Computed values

- La-Ru-Al-Ga compound La$_{4}$Ru$_{4}$AlGa in #5, (100) biaxial strain, ε$_{∥}$ = +2.4%, ε$_{⊥}$ = 0: TASK density of states within about 0.2 eV of the Fermi energy 0.404 states/eV per atom
- lead germanide Pb$_{2}$Ge$_{3}$ in #160: GGA-PBEsol density of states within about 0.2 eV of the Fermi energy 0.170 states/eV per atom
- manganese lead germanide Mn$_{3}$PbGe$_{2}$ in #191: WC density of states within about 0.2 eV of the Fermi energy 0.474 states/eV per atom, spin polarization near the Fermi level -22.96 %, largest single-site spin moment (m$_{max}$) 1.980 μB
- Sr2MgNbO6 in C2/m: HSE density of states within about 0.2 eV of the Fermi energy 0.368 states/eV per atom